Calculated properties

compound & symmetry & case & functional & remark & isotropic hyperfine parameter a(⁶⁹Ga) [MHz] & Ga-69 dipolar hyperfine constant A_dip (A∥ = A_iso + 2A_dip) [MHz] \\
\hline
wurtzite GaN & P6₃mc & Cd–Ga defect pair (Cd_{Ga}–Gaᵢ), charge +1, spin 1/2, about Cs symmetry, nucleus: Ga with 3 N at 1.93 to 2.02 Å, 1 Cd at 2.43 Å and 5 Ga at 2.46 to 2.60 Å, part of the defect and with the most spin & HSE06 hybrid DFT & this charge is never the stable one; the isotropic part lacks core polarization & 4251 & 63.7 \\
beta-Ga₂O₃ & C2/m & In–S defect pair (In_{Ga}–S_{O}), charge +1, spin 1/2, on the O site with 3 Ga at a mean 1.91 Å and the Ga site with 6 O at a mean 2.00 Å, about C1 symmetry, nucleus: Ga with 6 O at 1.92 to 2.06 Å, 3.17 Å from the atom with the most spin & r2SCAN on HSE06 geometries & this charge is never the stable one; the isotropic part lacks core polarization; in a test radical the isotropic part was over 25% off the all-electron value & -28.5 & -0.58 \\